According to r²SCAN+rVV10, a neutral B vacancy in TlCoB2O6 in R-3 (30-atom cell) has a computed maximum gap around the Fermi energy of 0.624 eV and a computed occupied-unoccupied gap of 0.624 eV.